First-principles data

crystal & space group & system & theory & remark & result \\
\hline
monoclinic hafnium oxide & #14 & complex of Ti replacing Hf and an O-site vacancy, charge +1, spin 1/2, on the O site with 3 Hf at a mean 2.08 Å, about C1 symmetry, nucleus: O with 2 Hf at 2.00 to 2.10 Å and 1 Ti at 2.11 Å, 2.11 Å from the atom with the most spin & r2SCAN on HSE06 geometries & in a test radical the isotropic part was over 25% off the all-electron value & ¹⁷O A$_{iso}$ 1.71 MHz; ¹⁷O anisotropic HFCC A$_{aniso}$ (A∥ = A$_{iso}$ + 2A_aniso) -2.61 MHz \\
alpha-quartz silica & #154 & complex of Ge replacing Si and an O-site vacancy, charge -1, spin 1/2, about C1 symmetry, nucleus: O with 1 Si at 1.57 Å and 1 Ge at 1.87 Å, 1.87 Å from the atom with the most spin & r2SCAN on HSE06 geometries & a lower, rearranged state exists; in a test radical the isotropic part was over 25% off the all-electron value & ¹⁷O A$_{iso}$ -152 MHz; ¹⁷O anisotropic HFCC A$_{aniso}$ (A∥ = A$_{iso}$ + 2A_aniso) -13.7 MHz \\
alpha-alumina & - & complex of Mg replacing Al and H at an interstitial site, charge +1, spin 1/2, about C1 symmetry, nucleus: O with 3 Al at 1.88 to 1.99 Å, with the most spin & DD-PBE0 on HSE06 geometries & this charge is never the stable one & ¹⁷O A$_{iso}$ -60.0 MHz; ¹⁷O anisotropic HFCC A$_{aniso}$ (A∥ = A$_{iso}$ + 2A_aniso) -128 MHz; ¹⁷O quadrupole coupling constant -13.5 MHz; Voronoi atomic spin population ρ 0.826 electrons \\